Q: What does DFT (r2SCAN) give for Ra2CePdO6 (Fm-3m)?
A: The effective mass of electrons is 7.40 m_e.

Q: What does r²SCAN+rVV10 give for monoclinic VTeI (P21/m)?
A: The effective mass of electrons is 4.10 m_e.

Task: estimate the r²SCAN+rVV10 result for trigonal CaBr2·6H2O (P321).
Answer: effective mass of electrons 0.42 m_e

Task: estimate the DFT (r2SCAN) result for SrAg2TiF8 (P2/m).
Answer: effective mass of electrons 6.80 m_e